DFT results

compound; space group; system; method; result
Al₅Cu₄Ag; C2/m, monoclinic; -; r2SCAN meta-GGA; density of states within about 0.2 eV of the Fermi energy 0.196 states/eV per atom
Pt₂PdTiSi₃Ge; Pm, monoclinic; -2.25% uniaxial strain along [001]; DFT (PBEsol); "density of states within about 0.2 eV of the Fermi energy 0.526 states/eV per atom; elastic strain energy 3.326 meV per atom; uniaxial stress (tension positive) -2.979 GPa"
Ru₂VTa; P4/mmm, tetragonal; -; WC; "density of states within about 0.2 eV of the Fermi energy 0.963 states/eV per atom; average Fermi velocity 3.472 10⁵ m/s"
RhHf₂; I4/mcm, tetragonal; +1% biaxial strain in the (100) plane; DFT-LDA; density of states within about 0.2 eV of the Fermi energy 1.106 states/eV per atom
W₂NbTa; F-43m, cubic; at 12 GPa; PW91; "density of states within about 0.2 eV of the Fermi energy 0.631 states/eV per atom; average Fermi velocity 7.412 10⁵ m/s"
CuNb; P-6m2, hexagonal; -; DFT (PBE); "density of states within about 0.2 eV of the Fermi energy 0.837 states/eV per atom; average Fermi velocity 4.814 10⁵ m/s; c11 168.0 GPa; c12 210.0 GPa; c13 85.42 GPa; c33 252.7 GPa"
TiMoN; R3m; -; DFT-LDA; "density of states within about 0.2 eV of the Fermi energy 0.582 states/eV per atom; average Fermi velocity 3.596 10⁵ m/s"
Li2LaIn; Fm-3m; on the lattice of Li2MgIn; DFT (PBEsol); "density of states within about 0.2 eV of the Fermi energy 0.222 states/eV per atom; average Fermi velocity 3.813 10⁵ m/s; Drude ħω_p (rms average over x, y and z) 2.098 eV; orientationally averaged ρλ figure of merit 49.45 10⁻¹⁶ Ω m²"